compound  space group  case  theory  remark  result
Ba5Mg  C2/m  -  HISS  -  volume 59.9 Å³/atom
PbZn6S7  R3m  -  PET-OMat-S+D3(BJ) (machine-learned potential)  -  volume 21.0 Å³/atom
SrZnBiF  P4/nmm  +1.5% (001) biaxial strain  HSE06  -  theoretical smallest direct gap 0.356 eV; energy relative to the unstrained cell 2.872 meV/atom; mean in-plane stress, positive in tension 1.375 GPa
ZrSPo  Pnma  [100] axis strained uniaxially by +1%  vdW-DF2  -  energy relative to the unstrained cell 0.561 meV/atom; uniaxial stress, positive in tension 0.644 GPa
bismuth oxytelluride (Bi2O2Te)  I4/mmm  +1.6% (100) biaxial strain  SCAN+rVV10  -  density of states within about 0.2 eV of the Fermi level 0.050 states/eV per atom; energy relative to the unstrained cell 3.576 meV/atom; mean in-plane stress, positive in tension 1.937 GPa
C34H16  P21/c  -2.25% biaxial strain in (001), no Poisson relaxation  RS-DDH  -  theoretical smallest direct gap 2.683 eV
Mg3CdPbSeTe4  Cm  -  evGW0@r²SCAN  -  theoretical smallest direct gap 2.688 eV
SnCdSeTe  P63mc  in the unit cell of SnZnSeTe  r²SCAN+rVV10  -  theoretical smallest direct gap 0.910 eV
TiIn2AlO6  R3  +1% (0001) biaxial strain  LDA  -  net moment 0.08 μB/atom
Sc3Ag3CrSe8  R-3m  -  HSE06  doubtful: it includes the strain energy of another functional's geometry  energy of formation -1.11 eV/atom
Sr3In2O5Se  P4/mmm  -  r²SCAN  -  shear modulus (Hill average) 30.20 GPa; Young's modulus (Hill average) 81.24 GPa; elastic constant C11 162.1 GPa; elastic constant C12 111.2 GPa; elastic constant C13 48.74 GPa
AuCrS2  P2/c  -  LDA  not the ground state; doubtful: it includes the strain energy of another functional's geometry  energy of formation -0.44 eV/atom